Computed values

α-cristobalite SiO2(101) with 4.9 Q3 silanols (single Si-OH) per nm², reaction O-H* + Sb(OEt)3 → O-Sb(OEt)2* + EtOH (first ligand exchange), 1.63 nm² surface cell by r²SCAN+rVV10 => product-state bond length of the newly formed Sb–O bond 1.94 Å